Computed values

An O atom (bonded to 1 In, 1 Ga and 2 Zn; 3.73 Å from the defect) at interstitial H (charge -1; as H on metal; nearest metals Zn at 1.7 Å, Zn at 1.7 Å, Ga at 2.5 Å, Zn at 3.0 Å and Ga at 3.2 Å) in a-InGaZnO (In:Ga:Zn = 1:1:2) was studied in HSE06 on r²SCAN geometries (remark: such values missed their lab check; a learned potential made the glass; usually not the lowest form at this charge; the sign means little, as η is near 1), where its quadrupole coupling C_Q of ¹⁷O equals 4.42 MHz.
The H-Si pair (H_i–Si_Al) in alpha-Al2O3 (charge -1, C3 symmetry, atom: the defect's H, with 1 Si and 1 Al as neighbours) was studied in DFT (r2SCAN), where its on-site force constant (stiffest axis, with all other atoms held) equals 29.1 eV/Å², its on-site force constant (middle axis, with all other atoms held) equals 6.11 eV/Å², its on-site force constant (softest axis, with all other atoms held) equals 6.07 eV/Å² and its harmonic zero-point energy with H less that with D equals 96 meV.